Crystal, Case, Method, Remark, Result
Mg-doped wurtzite ZnO with Mg on 33.3% of cation sites, "(0001) layer biaxially strained by -1%, one quasi-random Zn32Mg16O48 structure, one polar domain", r2SCAN+rVV10, not checked against measurements, "piezoelectric constant e33 1.29 C/m²; piezoelectric constant e31 -0.70 C/m²; piezoelectric constant e15 -0.53 C/m²; piezoelectric constant e31,f of a clamped film -1.36 C/m²"
La-doped wurtzite GaN with La on 33.3% of cation sites, "(0001) layer biaxially strained by -3%, one quasi-random Ga32La16N48 structure, one polar domain", r²SCAN, not checked against measurements; functionals disagree widely, piezoelectric constant e33 -0.39 C/m²
wurtzite-type GaN with strontium substituted on 8.33% and titanium on 8.33% of the cation sites, "stress-free, Ga40Sr4Ti4N48 SQS supercell, one configuration, monodomain", HSE06, not checked against measurements, "piezoelectric constant e33 0.82 C/m²; piezoelectric constant e31 -0.29 C/m²; piezoelectric constant e15 -0.29 C/m²; piezoelectric constant e31,f of a clamped film -0.56 C/m²"
polar Pca2₁ ZrO2 containing Sr on 3.12% of cation sites together with compensating O-site vacancies on 1.56% of O sites, "(001) film, 0% biaxial strain, Zr31SrO63 SQS cell, single domain, axis 1 = long axis, axis 3 ∥ P (fluorite reference)", LDA, not checked against measurements, piezoelectric constant e33 -1.75 C/m²; piezoelectric constant e31 -1.00 C/m²; piezoelectric constant e32 -1.81 C/m²; piezoelectric constant e15 -0.15 C/m²; piezoelectric constant e24 0.71 C/m²
wurtzite-type AlN with calcium substituted on 16.7% and zirconium on 16.7% of the cation sites, "stress-free, Al32Ca8Zr8N48 SQS supercell, one configuration, monodomain", HSE06, not checked against measurements, "piezoelectric constant e33 1.62 C/m²; piezoelectric constant e31 -0.81 C/m²; piezoelectric constant e15 -0.31 C/m²; piezoelectric constant e31,f of a clamped film -1.66 C/m²"
polar Pca2₁ Hf0.5Zr0.5O2 containing Ca on 9.38% of cation sites together with compensating O-site vacancies on 4.69% of O sites, "unstressed, one Zr15Hf14Ca3O61 special quasi-random structure, single-domain, long axis labelled 1, positive 3 along the polarization relative to the fluorite parent phase", r²SCAN, not checked against measurements; the polar phase is strongly distorted; a more distorted form of the stress-free polar phase is lower, piezoelectric constant e33 -0.77 C/m²; piezoelectric constant e31 0.70 C/m²; piezoelectric constant e32 -2.34 C/m²; piezoelectric constant e15 0.17 C/m²; piezoelectric constant e24 0.53 C/m²
polar Pca2₁ ZrO2 containing Ga on 6.25% of cation sites together with compensating O-site vacancies on 1.56% of O sites, "(001) film, -2% biaxial strain, Zr30Ga2O63 SQS cell, single domain, axis 1 = long axis, axis 3 ∥ P (fluorite reference)", LDA, not checked against measurements; functionals disagree widely, piezoelectric constant e33 -0.68 C/m²
polar Pca2₁ Hf0.5Zr0.5O2 containing Gd on 6.25% of cation sites together with compensating O-site vacancies on 1.56% of O sites, "(001) film, -2% biaxial strain, Hf15Zr15Gd2O63 SQS cell, single domain, axis 1 = long axis, axis 3 ∥ P (fluorite reference)", PBEsol, not checked against measurements, piezoelectric constant e33 -0.90 C/m²; piezoelectric constant e31 -0.59 C/m²; piezoelectric constant e32 -1.65 C/m²; piezoelectric constant e15 0.01 C/m²; piezoelectric constant e24 0.84 C/m²